First-principles data

| Compound | System | Method | Remark | C_Q (e²qQ/h) of ¹¹⁵In [MHz] |
|---|---|---|---|---|
| amorphous InGaZnO$_{4}$ cooled from the melt at 3 K/ps | In atom (bonded to 5 O at 2.07 to 2.16 Å), defect-free, quenched sample 2 | LAK on r2SCAN geometries | such values missed their lab check, which had only other elements; a learned potential made the glass | 146 |
| In-Ga-Zn oxide (amorphous, 5:1:3 metal atomic ratio) | In atom (bonded to 6 O; 3.20 Å from the defect) at an O vacancy holding one H (charge +1; as H on metal; the missing O was bonded to 2 In, 1 Ga and 1 Zn; nearest metals Ga at 2.0 Å, In at 2.3 Å, In at 2.5 Å, Zn at 2.5 Å and In at 3.4 Å) | LAK on r2SCAN geometries | such values missed their lab check, which had only other elements; a learned potential made the glass; the sign means little, as η is near 1 | -90 |
| amorphous In2O3 | In atom (bonded to 4 O; to 5 O without the defect; 2.64 Å from the defect) at an O vacancy (charge +2; the missing O was bonded to 3 In; nearest metals In at 2.2 Å, In at 2.6 Å, In at 2.7 Å, In at 3.4 Å and In at 3.7 Å) | HSE06 on r2SCAN geometries | such values missed their lab check, which had only other elements; a learned potential made the glass; includes a lasting rearrangement of the glass | 348 |